When polar o-HfO2 with 12.5% of the cations replaced by In and 3.12% of the O sites left vacant as compensation (0 GPa, Hf28In4O62 quasirandom supercell, single configuration) is calculated with r2SCAN+rVV10, the CN_eff(In) is 6.0, the mean bond length around In is 2.169 angstrom, the CN_eff(Hf) is 6.6, the mean bond length around Hf is 2.126 angstrom, the CN_eff(O) is 3.4 and the mean bond length around O is 2.130 angstrom.

When an O atom (bonded to 4 In; 3.27 Å from the defect) at an O vacancy holding one H (charge +1; as H on metal; the missing O was bonded to 1 In, 1 Ga and 2 Zn; nearest metals Ga at 1.9 Å, In at 2.3 Å, Zn at 2.6 Å, Zn at 3.1 Å and In at 3.6 Å) in InGaZnO4 in the amorphous state is calculated with HSE06 on r2SCAN geometries (remark: such values missed their lab check; a learned potential made the glass; includes a lasting rearrangement of the glass), the C_Q(¹⁷O) is -2.40 MHz.

We ran optB88-vdW//r2SCAN+rVV10 on the reaction O-H* + SiH3Cl → O-SiH3* + HCl on amorphous SiO2 with 4.1×10¹⁴ OH/cm² (simulation cell cross-section 1.45 nm²) (remark: not checked against measurements; one patch of a glass that a learned potential made; the reference surface relaxed to a lower form; the slab has a lower form) and found that its ΔE, separated reactants → adsorbed products is -0.56 eV, its net reaction energy with reactants and products at infinite separation is -0.13 eV and its reaction energy for desorption of the gaseous product is 0.43 eV.

We ran DD-PBE0 on O-site vacancy in 2:1 In:Ga amorphous oxide (cation atomic ratio) (structure 1, 180 atoms per cell, E_F = E_C, μ = ½E(O2)) (remark: a learned potential made the glass; not checked against measurements) and found that its formation energy at the most stable site in charge state +2 is 2.28 eV and its formation energy at the most stable site in charge state 0 is 2.50 eV.

When the etch step (*Si)2SiF2 + HF(g) + H2O(g) → (*Si)SiF3 + *SiH + H2O(g) (HF breaking the Si-Si back bond, with H2O as the proton's relay; once the site has reacted with 1 HF) on dimer-reconstructed Si(100)-(2×1) surface with each dimer atom capped by one H (1.18 nm^2 surface supercell) is calculated with RPBE//r2SCAN+rVV10 (remark: not checked against measurements), the co-adsorption energy of both molecules before reaction (negative if bound) is -0.10 eV, the reaction energy ΔE = E(separated products) − E(separated reactants) is -0.73 eV, the reaction energy from the separated reactants to the adsorbed products, before desorption is -0.50 eV and the desorption energy of the gaseous reaction product is -0.23 eV.

When K in an interstitial position in polar orthorhombic HfO2 in #29 is calculated with DD-RSH-CAM, the minimum K–O interatomic distance in charge state +1 is 2.26 angstrom and the minimum K–O interatomic distance in charge state 0 is 2.27 angstrom.

We ran DFT (r2SCAN) on polar o-Hf0.5Zr0.5O2 with 6.25% of the cations replaced by Lu and 1.56% of the O sites left vacant as compensation ((111) film, ε_xx = ε_yy = +2%, single SQS cell (Hf15Zr15Lu2O63)) (remark: not checked against measurements) and found that its unit-cell parameter a is 5.314 angstrom, its b lattice parameter is 5.104 angstrom and its cell length c is 5.135 angstrom.

When W–O bond cleavage in WO2(OH)-OWO2OH (a cluster model of WO3) by F⁻ in aqueous solution (3 additional explicit waters, etchant concentration 1 mol/L, via initial coordination of the entering group to the metal) is calculated with r2SCAN-D4/SMD//B3LYP-D4 (remark: this method missed its lab check; the metal has fewer neighbors than in many solids, so may react far more easily than its film; the metal may hold too few waters; ωB97M-V's barriers on metals are below measured ones; forms with a further bridge, which can be much lower, were left out), the free energy of activation ΔG_act (25 °C, max. rise from reactants or any prior minimum) is 37.0 kJ mol⁻¹ and the log₁₀(k_TST/s⁻¹) per bond (25 °C, [etchant] = 1 M) is 6.3.

We ran hybrid DFT (HSE06) on Gd/Ta co-substituted Pca2₁ HfO2 (Gd on 3.12% of cation sites, Ta on 3.12% of cation sites) (0 GPa, Hf30GdTaO64 quasirandom supercell, single configuration) (remark: not checked against measurements) and found that its unit-cell parameter a is 5.254 angstrom, its b lattice parameter is 5.043 angstrom and its cell length c is 5.070 angstrom.

We ran r2SCAN+rVV10 on Mo(NMe2)4 adsorbed on amorphous Al2O3 with 7.2 OH per nm² (molecular adsorption, coverage 0.90 nm⁻²) (remark: not checked against measurements; one small patch, and a learned potential made the glass; the surface is metastable, as it has a lower form; at best metastable, as a reacted form is lower in r2SCAN+rVV10) and found that its E_slab+ads − E_slab − E_ads,free is -1.48 eV.

When the decomposition of surface-bound CH2C(O)CHCCH to surface-bound CH2CCHCCH and oxygen adatom on Mo(110) is calculated with r2SCAN+rVV10//rev-vdW-DF2 (remark: the same calculation in rev-vdW-DF2 missed its lab check), the E_a from the adsorbed reactant is 0.80 eV.

When an O atom (bonded to 1 In and 3 Zn at 1.95 to 2.11 Å) in a-In-Zn-O (cation ratio In:Zn = 1:1) (defect-free, melt-quenched sample 3) is calculated with r2SCAN with semicore states (remark: such values missed their lab check; a learned potential made the glass), the C_Q(¹⁷O) is 2.87 MHz.

We ran r2SCAN+rVV10 on bis(cyclopentadienyl)ruthenium adsorbed on a full inhibitor layer of acetic acid (bound by AcOH → C2H3O2* + ½ H2; 7.6 per nm²) on clean Ru(0001) (simulation cell cross-section 1.57 nm²) (remark: not checked against measurements) and found that its adsorption energy for molecular (undissociated) adsorption, negative if favorable is -0.38 eV.

We ran rev-vdW-DF2 on Ge in place of one Co atom 4.0 Å below the ferromagnetic Co(0001) surface and found that its h_Ge above the clean-surface top atomic plane is -3.95 angstrom, its Ge offset from the lattice site is 0.02 angstrom, its nearest Ge–Co separation is 2.49 angstrom, its net Bader charge of Ge is 0.04 e, its change in the slab's magnetic moment is -3.0 μB and its Δr_max (host atoms) is 0.06 angstrom.

We ran HSE06 on r2SCAN geometries on an In atom (bonded to 6 O; to 5 O without the defect; 2.63 Å from the defect) at interstitial H (charge -1; as a hydroxyl; nearest metals In at 2.6 Å, In at 2.7 Å, In at 2.8 Å, In at 2.9 Å and In at 2.9 Å) in In2O3 in the amorphous state (remark: such values missed their lab check, which had only other elements; a learned potential made the glass; it may ionize in a larger cell; metals trap two of the electrons, and in HSE06 such forms are almost never as stable as charge +1; includes a lasting rearrangement of the glass) and found that its ¹¹⁵In quadrupolar coupling constant C_Q is -350 MHz.

We ran PBEsol ΔSCF on r2SCAN geometries on an As dopant on a Zr site in monoclinic ZrO2 in #14 (charge +1, atom: O with 1 As at 1.87 Å and 2 Zr at 2.11 Å, 1.9 Å from the defect) (remark: such values missed their lab check) and found that its O 1s binding energy shift with respect to the corresponding site in the pristine bulk is 0.80 eV and its O 1s BE shift referenced to the mean over O sites in the pristine host is 0.58 eV.

When CH2N on the Ru/Si-terminated CsCl-type RuSi(110) surface is calculated with rev-vdW-DF2, the nearest-neighbour C_ads–Ru_surf distance is 2.22 angstrom, the nearest-neighbour N_ads–Si_surf distance is 1.78 angstrom, the nearest-neighbour N_ads–Ru_surf distance is 2.10 angstrom, the max. C-H bond length (adsorbate) is 1.10 angstrom and the C–N bond length in the adsorbate is 1.37 angstrom.

When 7L-WS2 in the AbA/BcB/CaC/AbA/BcB/CaC/AbA stacking configuration (stacking order: bottom → top, anions: uppercase) is calculated with r2SCAN+rVV10, the cell parameter a (kept at the isolated-layer value) is 3.173 angstrom, the change in electrostatic potential from the bottom vacuum to the top vacuum is -328.3 mV and the out-of-plane polarization P_2D (positive upward) is -2.907 pC/m.